DFT results

Pt2AuTe3 (0001) surface in P-3m1, trigonal, 10.2 Å thick / SOGGA (remark: doubtful: it includes the strain energy of another functional's geometry) / surface energy γ: 0.4 J/m2
HfTa2Mn3, film, in (110) orientation,, thickness ≈ 9 Å, Fe substituted for the outermost Mn / DFT-r2SCAN (remark: doubtful) / work function φ: 4.6 eV
NaHCN2 in Pbcm, orthorhombic / DFT-HSE06 / computed largest spacing between adjacent energy levels near the Fermi level: 5.429 eV / computed HOMO-LUMO energy gap ΔEHL: 5.429 eV
Y4FeGe8 in Pmm2, orthorhombic, Ga_Ge (site 1 of 8), on 1 of 16 sublattice sites / DFT-PBEsol / substitutional energy: 0.2 eV
Pd3In in Pm-3m, cubic, Cd_Pd, on 1 of 24 sublattice sites / BEEF-vdW / electronic DOS in a window of about ±0.4 eV centered on the Fermi energy: 0.615 states/eV per atom
V2CoGa in P4/mmm, tetragonal, Al_Co, on 1 of 8 sublattice sites / DFT-PBEsol / substitutional energy: 0.0 eV
ZrTiCSe in P-6m2, neutral Se vacancy (next to 6 Zr), 32-atom cell, from the pure elements / PET-OMat-S (machine-learned potential) / formation enthalpy: 3.1 eV
YCu3P2 (11-20) surface in P-3m1, trigonal, 5.9 Å thick / DFT-HSE06 / ionization potential (IP): 4.3 eV
Al3GaN4 in I-42m / BLYP+D3(BJ) / cell volume per atom: 11 Å3/atom
Y2SiMoO8 in C2, neutral F interstitial, 24-atom cell / DFT-r2SCAN / net spin magnetic moment per cell: 1 Bohr magnetons / maximum local spin moment: 0.283 Bohr magnetons
lead palladium oxide in Imma, orthorhombic, Ni_Pd, on 1 of 8 sublattice sites / DFT-r2SCAN / lattice constant a: 5.433 Å / length of lattice vector b: 9.392 Å / cell length c: 4.697 Å / doped-site bond distance d_avg, averaged over the 4 nearest neighbours: 1.888 Å / change in cell volume per atom: -1.586 %
Mg2Cd2HgS5 in Cm, monoclinic / MACE-MPA-0 (machine-learned potential) / formation energy per atom: -0.9 eV atom⁻¹
HfZrVS6 in P312, sheet, 2 layers / r²SCAN+D3(BJ) / net spin moment: 0.1 μB per atom
Ru2CuO6 in P42/mnm, tetragonal, neutral Cu_Ru, 36-atom supercell, referenced to the pure elements / r²SCAN+D3(BJ) / formation enthalpy: 2.8 eV
MgCd2ZnS4 in P-42m, tetragonal / DFT-HSE06 / crystal density: 3.943 g/cm3 / mean distance to the closest neighbouring atom: 2.424 Å / lattice constant a: 5.710 Å / cell length c: 5.718 Å / mean interatomic distance between sulfur and its 4 nearest neighbouring atoms: 2.476 Å
PtPdNi2 in R-3m, rhombohedral, Co_Ni (next to 9 Ni and 3 Pd), 6.25% Co-doped / AM05 / electronic DOS in a window of about ±0.4 eV centered on the Fermi energy: 1.495 states/eV per atom / DOS spin polarization near EF: -45.44 % / net spin magnetic moment per cell: 14.17 Bohr magnetons / maximum local spin moment: 1.934 Bohr magnetons
L12 trinickel silicide / DFT-r2SCAN / electronic DOS in a window of about ±0.4 eV centered on the Fermi energy: 0.595 states/eV per atom
ordered Cd0.25Zn0.75Te in P1, triclinic, neutral Cd_Zn (site 2 of 3), 32-atom supercell, referenced to the pure elements / WC (remark: doubtful: it includes the strain energy of another functional's geometry) / formation enthalpy: 0.0 eV
Ag2ZnSnS3Te in P1, Cl substituting for Te, 1 in 5 / WC (remark: doubtful: it includes the strain energy of another functional's geometry) / substitutional energy: -1.4 eV
SnGe3Si3C in Pm, monoclinic / SG4 (remark: doubtful: it includes the strain energy of another functional's geometry) / ΔH_mix relative to Ge4Si3C (R3m) and Sn4Si3C (R3m): -20.47 meV atom⁻¹
Sr2SnPbH12 in R-3, rhombohedral / DFT-r2SCAN / formation energy per atom: 0.1 eV atom⁻¹
HfNbV2C4 in R3m / DFT-PBEsol / formation energy per atom: -0.6 eV atom⁻¹
Ge2Si5 in I-4m2, tetragonal, Sn_Ge (site 2 of 2), 25% Sn-doped / DFT-HSE06 / computed largest spacing between adjacent energy levels near the Fermi level: 0.671 eV / computed HOMO-LUMO energy gap ΔEHL: 0.671 eV
Ni2ZrGe2 in I4/mmm, Zn substituting for Ge, 1 in 10 / r²SCAN+rVV10+SOC (remark: doubtful: it includes the strain energy of another functional's geometry) / substitutional energy: 1.0 eV